r2SCAN run on (100) monoclinic Nb5V surface (C2/m), 19.4 Å film finished: mean density of states in a window of roughly ±0.2 eV centred on EF = 1.291 states/eV per atom
r2SCAN+SOC run on (010) monoclinic WIrRh surface (P2_1/m), 4.3 Å film finished: calculated E_gap = 0.00 eV